Simulation summary

With vdW-DF-C09, we obtain for BaCrF6 (R-3, #148) (remark: doubtful: it includes the strain energy of another functional's geometry) a formation energy per atom of -3.14 eV per atom.
With rev-vdW-DF2, we obtain for InTaSe4 (P2/c, #13) (ε = +2% along [100], all other strain components zero) a calculated bandgap of 0.00 eV.
Calculations on CsRbCaF4 (I4mm, #107) with rSCAN yield a volume of 20.4 Å3/atom.
With optB86b-vdW, we obtain for Fe5Ir (C2/m, #12) a DOS within ~0.2 eV of E_F of 0.815 states/eV per atom, a degree of spin polarisation around E_F of 11.41 % and a maximum local spin moment of 2.562 μB.
With hybrid DFT (HSE06), we obtain for Rh2In2Sn (P-3m1, #164) a DOS within ~0.2 eV of E_F of 0.338 states/eV per atom.
With LAK, we obtain for Rb3AuI2 (Immm, #71) (remark: doubtful: it includes the strain energy of another functional's geometry) a formation energy per atom of -1.44 eV per atom.
With PET-OMAD-S (machine-learned potential), we obtain for InPSSe3 (P1, #1) (remark: without LO-TO splitting) a highest phonon wavenumber at q = 0 (without LO–TO splitting) of 506 cm-1.
With r²SCAN+rVV10, we obtain for CdV2O4 (Fd-3m) (remark: not the ground state) a calculated bandgap of 0.00 eV.